First-principles data

We ran DFT (r2SCAN) on C on Si's site next to interstitial H in 3C-SiC (F-43m) (3C polytype, charge +1, C3v symmetry, atom: the defect's H, with 1 C as neighbours) and found that its on-site force constant along the stiffest axis (all other atoms fixed) is 30.6 eV/Å², its on-site IFC (intermediate axis, other atoms fixed) is 2.18 eV/Å², its self-force constant along the softest principal axis with the rest of the lattice frozen is 2.16 eV/Å² and its ΔZPE (H − D, harmonic approximation) is 78 meV.